Within MACE-MPA-0+D3(BJ) (machine-learned potential), A-type Y₂O₃ is found to have a formation energy per atom of -3.74 eV/atom. As measured, Y2O3 (cubic, Ia-3) has a formation enthalpy of -455.4 kcal/mol (298 K).
AlGaMgS4 (R3m) was studied in vdW-DF-C09 (remark: doubtful: it includes the strain energy of another functional's geometry), where its formation energy per atom equals -1.11 eV/atom.
TaZr₃Hf₂N₆ (P3m1, No. 156) was studied in r²SCAN, where its formation energy per atom equals -1.83 eV/atom.
Within SevenNet-0 (machine-learned potential), MoW₃S₅TeSe₂ (Pm, No. 6) (remark: doubtful: it includes the strain energy of another functional's geometry) is found to have a formation energy per atom of -0.73 eV/atom.